DFT results

| Formula | Case | Method | Smallest distance between an aluminum atom and any silicon atom [Å] | Smallest distance between an aluminum atom and any molybdenum atom [Å] | QTAIM (Bader) atomic charge of the Al solute [e] | Increase in normal expansion over the pure, solute-free grain boundary [Å] |
|---|---|---|---|---|---|---|
| Si-site Al in the (112)[1$\bar{1}$0] symmetric tilt GB of MoSi$_2$ (C11b) | solute coverage 2.44 atoms/nm² | DFT (r2SCAN) | 2.59 | 2.65 | 1.89 | 0.01 |